Computed values

Formula & Symmetry & Case & Theory & Remark & Result \\
\hline
LaCoNi & P-6m2 & Zn substituting for Co, 1 in 8 & hybrid DFT (HSE06) & - & N(E) within ~0.4 eV of E_F 0.508 states/eV per atom; spin polarization near the Fermi level -12.92 %; total magnetic moment per cell 13.57 μ_B; largest on-site spin moment 2.059 μ_B \\
trigonal W2V2S5Te3 & P3m1 & antimony atom occupying a tungsten lattice site (Sb(W)) (next to 6 Te), 1 in 6 & r²SCAN+rVV10 & - & N(E) within ~0.4 eV of E_F 0.382 states/eV per atom; spin polarization near the Fermi level -5.20 %; total magnetic moment per cell 5.848 μ_B; largest on-site spin moment 1.111 μ_B \\
V3W & Fm-3m & neutral V-on-W antisite, 32-atom cell & BEEF-vdW & doubtful: the average over energy may be far from the value at the Fermi level itself, and can even change the other way & N(E) within ~0.4 eV of E_F 1.419 states/eV per atom \\
triclinic calcium gold silicide Ca3Au8Si3 & P-1 & neutral missing gold atom (V(Au)) (site 2 of 4), 28-atom cell & DFT (r2SCAN) & - & N(E) within ~0.4 eV of E_F 0.366 states/eV per atom \\
tetragonal yttrium cobalt aluminum germanide Y2Co3AlGe4 & P-4m2 & neutral germanium-on-cobalt antisite (Ge(Co)) (5-fold site), 30-atom cell & DFT-LDA & - & N(E) within ~0.4 eV of E_F 0.560 states/eV per atom; total magnetic moment per cell 0.000 μ_B; largest on-site spin moment 0.000 μ_B \\
trigonal sodium strontium tantalum oxide NaSr2Ta3O9 & P-3m1 & neutral missing tantalum atom (V(Ta)) (site 1 of 2), 30-atom cell & DFT (r2SCAN) & - & N(E) within ~0.4 eV of E_F 0.363 states/eV per atom \\
orthorhombic Hf2TiSiGe & Pmc2_1 & - & DFT-LDA & - & N(E) within ~0.4 eV of E_F 0.797 states/eV per atom \\
Ti2WAl & P4/mmm & neutral Al-on-W antisite, 32-atom cell & DFT (r2SCAN) & - & N(E) within ~0.4 eV of E_F 0.591 states/eV per atom \\
orthorhombic hafnium tantalum niobium carbide HfTa2NbC4 & Pmm2 & zirconium atom occupying a tantalum lattice site (Zr(Ta)) (site 2 of 2), 1 in 8 & HSE12 & - & N(E) within ~0.4 eV of E_F 0.247 states/eV per atom \\
tetragonal magnesium yttrium platinum germanide MgY2Pt3Ge4 & P-4m2 & neutral missing yttrium atom (V(Y)), 30-atom cell & DFT (PBEsol) & - & N(E) within ~0.4 eV of E_F 0.436 states/eV per atom \\
monoclinic TiMo6Al intermetallic & C2/m & neutral missing molybdenum atom (V(Mo)) (next to 3 Al, 10 Mo and 1 Ti), 24-atom cell & DFT-LDA & - & N(E) within ~0.4 eV of E_F 0.808 states/eV per atom \\
Ag9In2Bi & P4/mmm & - & rev-vdW-DF2 & - & N(E) within ~0.4 eV of E_F 0.294 states/eV per atom \\
Au2Ag2In & R3m & neutral Ag vacancy (next to 9 Ag and 3 In), 35-atom cell & AM05 & doubtful & N(E) within ~0.4 eV of E_F 0.327 states/eV per atom \\
monoclinic Co3Cu2 intermetallic & Cm & neutral nitrogen in an interstitial position (N(i)), 30-atom cell & BEEF-vdW & - & N(E) within ~0.4 eV of E_F 1.035 states/eV per atom; spin polarization near the Fermi level -64.02 %; largest on-site spin moment 1.697 μ_B \\
rhombohedral Sr2IrZn intermetallic & R3m & - & hybrid DFT (HSE06) & - & N(E) within ~0.4 eV of E_F 0.500 states/eV per atom \\
tetragonal calcium nickel gallium germanide Ca2Ni3GaGe4 & P-4m2 & neutral nickel-on-germanium antisite (Ni(Ge)) (site 2 of 3), 30-atom cell & DFT (r2SCAN) & - & N(E) within ~0.4 eV of E_F 0.474 states/eV per atom \\
monoclinic vanadium tungsten molybdenum silicide V2WMoSi8 & P2/m & hafnium atom occupying a vanadium lattice site (Hf(V)) (site 2 of 2), 1 in 4 & DFT (r2SCAN) & - & N(E) within ~0.4 eV of E_F 0.285 states/eV per atom \\
monoclinic WSn3S5Se3 & Cm & neutral tungsten-on-selenium antisite (W(Se)) (site 2 of 3), 24-atom cell & DFT (PBEsol) & - & N(E) within ~0.4 eV of E_F 0.492 states/eV per atom \\
hexagonal tantalum indium boride Ta3InB2 & P6_3/mmc & molybdenum atom occupying a tantalum lattice site (Mo(Ta)) (3-fold site), 1 in 18 & DFT-LDA & - & N(E) within ~0.4 eV of E_F 0.309 states/eV per atom \\
Ni3Sn2Sb2 & P1 & neutral Ni-on-Sb antisite (5-fold site), 35-atom cell & DFT (PBEsol) & - & N(E) within ~0.4 eV of E_F 0.489 states/eV per atom \\
Mg4Ag5Bi & P4/mmm & Sn substituting for Bi, 1 in 4 & hybrid DFT (HSE06) & doubtful & N(E) within ~0.4 eV of E_F 0.224 states/eV per atom \\
Ta2CrB6 & P6/mmm & P substituting for B (site 1 of 2), 1 in 24 & DFT (r2SCAN) & - & N(E) within ~0.4 eV of E_F 0.287 states/eV per atom; spin polarization near the Fermi level 3.41 %; total magnetic moment per cell 9.429 μ_B; largest on-site spin moment 2.474 μ_B \\
Nb2Te3Se3 & Pm & - & TM & - & N(E) within ~0.4 eV of E_F 0.460 states/eV per atom \\
trigonal In2GeSTe2 & P3m1 & neutral missing tellurium atom (V(Te)) (next to 6 In), 24-atom cell & DFT (r2SCAN) & - & N(E) within ~0.4 eV of E_F 0.280 states/eV per atom \\
BaSn2Ge2 & I4/mmm & neutral Ge-on-Sn antisite, 25-atom cell & DFT (PBEsol) & - & N(E) within ~0.4 eV of E_F 0.395 states/eV per atom \\
cubic barium tantalum niobium oxide Ba2TaNbO6 & Fm-3m & indium atom occupying a tantalum lattice site (In(Ta)), 1 in 4 & DFT (PBEsol) & doubtful & N(E) within ~0.4 eV of E_F 0.312 states/eV per atom \\
orthorhombic barium palladium zinc antimonide BaPdZnSb2 & Cmme & phosphorus atom occupying an antimony lattice site (P(Sb)) (4-fold site), 1 in 12 & DFT (PBEsol) & - & N(E) within ~0.4 eV of E_F 0.295 states/eV per atom \\
ε-Fe5Al8 & - & chromium atom occupying an iron lattice site (Cr(Fe)) (13-fold site), 1 in 10 & DFT (r2SCAN) & - & N(E) within ~0.4 eV of E_F 0.400 states/eV per atom; spin polarization near the Fermi level -43.06 %; largest on-site spin moment 2.409 μ_B \\
tetragonal CaFePN & P4/nmm & cadmium atom occupying a calcium lattice site (Cd(Ca)), 1 in 8 & DFT (PBEsol) & - & N(E) within ~0.4 eV of E_F 0.377 states/eV per atom \\
orthorhombic Ti2Ta3NbMo10 intermetallic & Pmmm & - & DFT (r2SCAN) & - & N(E) within ~0.4 eV of E_F 0.792 states/eV per atom; formation energy referenced to the I4/mmm phases of TiTa2Mo5 and TiNb2Mo5 -0.272 meV atom⁻¹ \\
Sc6As2Te3Se & C2/m & neutral Se-on-As antisite, 36-atom cell & DFT (r2SCAN) & - & N(E) within ~0.4 eV of E_F 0.518 states/eV per atom \\
trigonal strontium platinum silicide SrPt2Si & P3_212 & - & HISS & - & N(E) within ~0.4 eV of E_F 0.290 states/eV per atom \\